* m-hafnium oxide, aluminum-fluorine pair (Al(Hf)–F(O)), charge 0, on the O site with 3 Hf at 2.04 to 2.14 Å, atom: Hf with 6 O at 2.03 to 2.22 Å and 1 F at 2.16 Å, 2.2 Å from the defect: r²SCAN ground-state q_Bader(Hf) 2.66 e, Bader charge difference Δq of Hf (defective minus pristine crystal) 0.01 e